LiAgAl2S4 [I-42m], neutral missing S atom (VS), calculated in a cell of 40 atoms | hybrid DFT (HSE06) | mean outward relaxation of the nearest neighbours around the defect -0.381 Å | maximum host-atom displacement 1.441 Å
AlSb [F-43m] | DFT (PBEsol) | computed maximum bandgap in the neighbourhood of the Fermi energy 1.131 eV | computed highest occupied to lowest unoccupied eigenvalue gap 1.131 eV; vs experiment: band gap 1.62 eV (300 K)
Ti10AlGa [C2/m] | DFT (r2SCAN) | average volume per atom 17 A^3/atom
Lu2Te3 (lutetium(III) telluride) [R-3], (11-20) facet, 3.7 Å thick | DFT (PBEsol) | surface formation energy 0.7 J m⁻²
InGa3AlSb5 [Cm], (010) surface, 4.4 Å film | GAM | computed VBM–CBM gap 1.1 eV
Ca6GeO8 [Fm-3m], neutral Li interstitial (Li_i), 30-atom supercell, referenced to the pure elements | PET-OMat-S (machine-learned potential) | E_f -0.4 eV
RbCaF3 (rubidium calcium fluoride) [P4/mbm] | DFT (PBEsol) (remark: without LO-TO splitting) | highest-frequency Γ mode without LO–TO splitting 436 1/cm
HfNiGe2 [P21/m] | DFT (PBEsol) | average volume per atom 16 A^3/atom
CsRhSe2 [R3m], neutral missing Se atom (VSe) (site 1 of 2), calculated in a cell of 28 atoms | DFT (r2SCAN) | computed maximum bandgap in the neighbourhood of the Fermi energy 0.621 eV | computed highest occupied to lowest unoccupied eigenvalue gap 0.621 eV
NaNiO2 (sodium nickel oxide) [Pmmn], (100) facet, 8.4 Å thick | DFT (PBEsol) | magnetic moment 0.2 μ_B/atom
Ba15ZrCa8Au8 [I4mm] | vdW-DF2 | electronic DOS in a window of about ±0.4 eV centered on the Fermi energy 1.107 states/eV per atom
Nb4AlGeC2 [P-6m2], (11-20) facet, 6.3 Å thick | DFT (PBEsol) | surface formation energy 2.7 J m⁻²